Calculated properties

TASK run on interstitial H defect in the near-interface region of a SiO2/4H-SiC(1-100) stack, 1.8 Å into the 4H-SiC from interface 2, bonded to 1 Si at charge +1, bonded to 1 Si at charge -1 (remark: one site in one model; includes a wider rearrangement of the stack; involves a charge that breaks a bond of the interface's own; the defect moves or rebonds away from this site; the same calculation in HSE06 missed its lab check) finished: disproportionation energy U_eff for 2 D^q → D^(q+1) + D^(q−1), q = 0 = 1.50 eV
r²SCAN run on an As vacancy near the interface of Al2O3 on In0.5Ga0.5As(110), 3.1 Å into the In0.5Ga0.5As from interface 1, the upper (110) face of In0.5Ga0.5As against Al2O3, at a site bonded to 2 Ga + 2 In (remark: one site in one model; includes a wider rearrangement of the stack; not converged with the cell's size; the same calculation in HSE06 missed its lab check) finished: disproportionation energy U_eff for 2 D^q → D^(q+1) + D^(q−1), q = +1 = 0.45 eV, disproportionation energy U_eff for 2 D^q → D^(q+1) + D^(q−1), q = 0 = 0.53 eV, disproportionation energy U_eff for 2 D^q → D^(q+1) + D^(q−1), q = -1 = -0.02 eV, disproportionation energy U_eff for 2 D^q → D^(q+1) + D^(q−1), q = -2 = 0.22 eV
TASK run on O vacancy near the interface of orthorhombic HfO2(100) on amorphous SiO2, 5.9 Å into the amorphous SiO2 from interface 2, at a site bonded to 2 Si (remark: one site in one model; the same calculation in HSE06 missed its lab check) finished: disproportionation energy U_eff for 2 D^q → D^(q+1) + D^(q−1), q = +1 = -1.32 eV